{"compound": "layered LiCrO2", "space_group": "R-3m, no. 166", "method": "r2SCAN+U", "me* [m_e]": 4.00}
{"compound": "Rb2Cd(CO3)2", "space_group": "R-3m", "method": "DFT-r2SCAN", "me* [m_e]": 0.63}